SCAN+rVV10 run on Pt7Al [Fm-3m], +2% uniaxial strain along [111] (remark: doubtful: the average over energy may be far from the value at the Fermi level itself, and can even change the other way) finished: DOS within ~0.2 eV of E_F = 0.999 states/eV per atom
LDA+SOC run on SnTe2 [No. 164] finished: DOS within ~0.2 eV of E_F = 0.537 states/eV per atom, ⟨v_F⟩ = 9.189 10⁵ m/s
HSE06+D3 run on Y2CBrCl [Cm], R3m order finished: calculated bandgap = 1.7 eV
HSE run on Ti2Rh [No. 139], at 5 GPa finished: DOS within ~0.2 eV of E_F = 0.309 states/eV per atom, ⟨v_F⟩ = 5.799 10⁵ m/s
MACE-MPA-0 (machine-learned potential) run on MnRhCoSi [No. 216], -3% biaxial strain in the (001) plane finished: atomic volume = 12 Å^3/atom
PET-OMat-S (machine-learned potential) run on Ba3VN3 [No. 63] (remark: without LO-TO splitting) finished: ω_max(Γ) = 708 cm^-1
GFN1-xTB (tight binding) run on Pb4SnSe3Te2 [R3m], +0.75% biaxial strain in the (11-20) plane finished: E_strain = 1.612 meV per atom, average in-plane stress (tensile positive) = 1.251 GPa
TASK run on AlB4N5 [I-4m2], -1.5% biaxial strain in the (100) plane, other dimensions held finished: hole conductivity effective mass (directional harmonic mean) = 0.932 mₑ
HISS run on MnAl2SnO6 [No. 146] finished: atomic volume = 10 Å^3/atom
r²SCAN run on NiRh2Cu5 [No. 47] finished: atomic volume = 12 Å^3/atom
GGA-PBEsol run on CoIrSi [No. 194], on the lattice of CoNiSi finished: DOS within ~0.2 eV of E_F = 0.531 states/eV per atom, largest local spin magnetic moment μ_spin = 0.000 μB
GGA-PBEsol run on GaBN2 [No. 156], +2% biaxial strain in the (0001) plane finished: lattice constant a = 2.931 Å, length of lattice vector c = 4.754 Å, density = 5.096 g/cc, nearest-neighbor distance averaged over all atoms = 1.663 Å, shortest N–X distance (X in the first shell) = 1.505 Å, longest center-to-vertex distance in the N coordination polyhedron = 1.927 Å
LAK run on AgCuAl2S4 [I-42m], at 10 GPa finished: calculated bandgap = 2.6 eV
r2SCAN+rVV10 run on ordered Sn0.5Ge0.5S0.5Te0.5 [No. 6], +3% uniaxial strain along [010] finished: lattice constant a = 4.583 Å, unit-cell parameter b = 4.145 Å, length of lattice vector c = 11.24 Å, density = 5.458 g/cc, nearest-neighbor distance averaged over all atoms = 2.634 Å, shortest Te–X distance (X in the first shell) = 2.734 Å
GGA-PBEsol run on eta-AuSn4 [No. 68], +3.6% shear strain between [001] and [100] finished: DOS within ~0.2 eV of E_F = 0.443 states/eV per atom, E_strain = 3.800 meV per atom, shearing stress = 1.296 GPa
GW (G0W0 from r2SCAN) run on PbSnSb2O8 [No. 12] finished: calculated direct band gap = 3.697 eV
r²SCAN run on BaAu2As2 [No. 11] finished: mean first-shell distance ⟨R⟩ for the As site = 2.690 Å
r²SCAN run on MnSnNi6 [No. 123] finished: spectral reflectance at 589 nm = 62.05 %, refractive index n (λ = 589 nm) = 2.800, k at 589 nm = 3.883, refractive index n (λ = 193 nm) = 1.301, k at 193 nm = 1.862
PET-OMAD-S (machine-learned potential) run on Au6InSn [No. 187] finished: stiffness matrix element C44 = 18.55 GPa, Hill-averaged Poisson ratio = 0.452, polycrystalline longitudinal elastic wave velocity v_l = 2.881 km/s, speed of sound (shear waves, polycrystal) = 0.856 km/s, Debye temperature from elastic constants = 110.5 K
GGA-PBEsol run on In2Te [No. 42] finished: atomic volume = 29 Å^3/atom
LDA run on CoI2, atomically thin sheet, on the lattice of CdI2 finished: largest local spin magnetic moment μ_spin = 0.901 μB
r²SCAN run on Ta2GaC MAX phase [P63/mmc], +2.25% uniaxial strain along [1-100] finished: length of lattice vector c = 13.43 Å, density = 12.84 g/cc, nearest-neighbor distance averaged over all atoms = 2.334 Å, shortest C–X distance (X in the first shell) = 2.178 Å, longest center-to-vertex distance in the C coordination polyhedron = 2.197 Å, average lateral strain = -0.614 % [observed: unstrained Ta2GaC (P63/mmc): c = 13.57 Å (X-ray diffraction), density 13.01 g/cm³ (X-ray diffraction)]
mTASK run on ordered Ga0.2Al0.8P [No. 119], on the lattice of GaAl4As5 finished: electron effective mass = 0.33 mₑ
r²SCAN run on SnSi6C7 [No. 44] finished: hole conductivity effective mass (directional harmonic mean) = 0.616 mₑ
r²SCAN run on Mg4Pt3Al [No. 123], on the lattice of Mg4Pt3In finished: DOS within ~0.2 eV of E_F = 0.308 states/eV per atom
GAM run on Cd2PbSiBi4 [No. 121] (remark: doubtful: it includes the strain energy of another functional's geometry) finished: formation energy = 0.3 eV/atom
GGA-PBEsol run on Ti2CrPt [Ama2] (remark: not the ground state) finished: atomic volume = 14 Å^3/atom
HSE run on TiRh4Zn2Ge [No. 123], -2% biaxial strain in the (001) plane finished: DOS within ~0.2 eV of E_F = 0.175 states/eV per atom, average in-plane stress (tensile positive) = -4.319 GPa
rVV10 run on C4H4N6O5 [P21/c] finished: formation energy = -0.2 eV/atom
PBEsol+DMFT run on Fe5CoAl2 [No. 55] finished: maximum PM-phase persistent d-shell moment = 2.239 μB, largest instantaneous d-shell moment m_inst = 2.555 μB
rVV10 run on TiSnTaS6 [R3], -0.8% biaxial strain in the (0001) plane finished: atomic volume = 22 Å^3/atom
HSE run on In4NPBi2 [No. 156], at 4 GPa finished: calculated bandgap = 0.0 eV